| compound | symmetry | theory | result |
|---|---|---|---|
| Ag<sub>3</sub>GeF<sub>6</sub> | No. 58 | r²SCAN | unscreened plasma energy of free electrons 2.18 eV; least unscreened plasma energy over polarisations 1.80 eV; lowest plasmon 1.38 eV; interband onset 2.55 eV; width of clear window above plasmon 1.18 eV; sunlight absorbed by an opaque piece 79 % |
| Ti2Rh5Al | Pbam | r²SCAN | unscreened plasma energy of free electrons 3.00 eV; least unscreened plasma energy over polarisations 2.15 eV; lowest plasmon 21.06 eV; sunlight absorbed by an opaque piece 41 %; daylight through a 10 nm film 11 %; width of hyperbolic range 0.00 eV |
| ordered Hf<sub>0.5</sub>Ti<sub>0.5</sub>Pd<sub>2</sub> | No. 12 | r²SCAN | unscreened plasma energy of free electrons 4.36 eV; least unscreened plasma energy over polarisations 3.70 eV; lowest plasmon 10.91 eV; sunlight absorbed by an opaque piece 49 %; daylight through a 10 nm film 26 %; width of hyperbolic range 0.00 eV |
| Zr<sub>2</sub>Ti<sub>3</sub>Co<sub>2</sub> | No. 12 | r²SCAN | unscreened plasma energy of free electrons 2.96 eV; least unscreened plasma energy over polarisations 2.49 eV; lowest plasmon 16.16 eV; plasmonic quality −ε1/ε2 at 633 nm 0.02; sunlight absorbed by an opaque piece 40 %; daylight through a 10 nm film 18 % |
| Ca<sub>3</sub>Pd<sub>12</sub>Bi | No. 123 | r²SCAN | unscreened plasma energy of free electrons 3.19 eV; least unscreened plasma energy over polarisations 2.93 eV; lowest plasmon 8.70 eV; plasmonic quality −ε1/ε2 at 633 nm 0.08; sunlight absorbed by an opaque piece 43 %; daylight through a 10 nm film 24 % |
| Nb<sub>5</sub>B<sub>6</sub> | No. 65 | r²SCAN | unscreened plasma energy of free electrons 5.05 eV; least unscreened plasma energy over polarisations 4.78 eV; lowest plasmon 22.95 eV; sunlight absorbed by an opaque piece 41 %; daylight through a 10 nm film 24 %; width of hyperbolic range 0.00 eV |
| LaCu<sub>2</sub>Zn<sub>5</sub> | No. 71 | r²SCAN | unscreened plasma energy of free electrons 5.73 eV; least unscreened plasma energy over polarisations 4.76 eV; lowest plasmon 12.40 eV; plasmonic quality −ε1/ε2 at 633 nm 0.93; sunlight absorbed by an opaque piece 27 %; daylight through a 10 nm film 27 % |
| V<sub>3</sub>MoMn<sub>4</sub> | No. 47 | r²SCAN | unscreened plasma energy of free electrons 4.35 eV; least unscreened plasma energy over polarisations 4.02 eV; lowest plasmon 12.76 eV; sunlight absorbed by an opaque piece 45 %; daylight through a 10 nm film 23 %; width of hyperbolic range 0.00 eV |
| NbNiGe | No. 62 | r²SCAN | unscreened plasma energy of free electrons 2.68 eV; least unscreened plasma energy over polarisations 2.24 eV; lowest plasmon 20.49 eV; sunlight absorbed by an opaque piece 46 %; daylight through a 10 nm film 20 %; width of hyperbolic range 0.00 eV |
| Mo<sub>4</sub>Rh<sub>5</sub>Zn | No. 123 | r²SCAN | unscreened plasma energy of free electrons 6.49 eV; least unscreened plasma energy over polarisations 5.32 eV; lowest plasmon 10.34 eV; plasmonic quality −ε1/ε2 at 633 nm 0.07; sunlight absorbed by an opaque piece 32 %; daylight through a 10 nm film 10 % |
| Nb<sub>14</sub>AlSn | No. 123 | r²SCAN | unscreened plasma energy of free electrons 4.64 eV; least unscreened plasma energy over polarisations 4.51 eV; lowest plasmon 20.46 eV; plasmonic quality −ε1/ε2 at 633 nm 0.30; sunlight absorbed by an opaque piece 35 %; daylight through a 10 nm film 20 % |
| Y<sub>4</sub>SiPS<sub>2</sub> | No. 10 | r²SCAN | unscreened plasma energy of free electrons 3.90 eV; least unscreened plasma energy over polarisations 3.82 eV; lowest plasmon 16.76 eV; sunlight absorbed by an opaque piece 63 %; daylight through a 10 nm film 50 %; width of hyperbolic range 0.00 eV |